At the ωB97X-D3(BJ) level, the protonolysis reaction Hf(NH₂)₃Cl(g) + NH₃(g) → Hf(NH₂)₄(g) + HCl(g) shows a new Hf–N bond length in the first product of 2.05 Å, a Hf-N Mayer BO (bond formed, product 1) of 1.09, a Hirshfeld charge of Hf in the first product of 0.78 e, a H-Cl bond length in the second product (bond formed by the reaction) of 1.28 Å and a H–Cl Mayer bond order in the second product (new bond) of 0.99.